* the reaction Rh(acac)(CO)2* + H* → Rh(CO)2* + Hacac* on Rh(111), Hacac: acetylacetone (enol), acac: acetylacetonate: harmonic transition-state theory on rev-vdW-DF2 (remark: this method missed its lab check on barriers; a ligand is bound by another atom than usual; the saddle is only one stage's, and another may be higher; DFT didn't follow the whole path) log10 of the backward rate constant in s⁻¹ (300 °C, per site at unit coverages) 5.8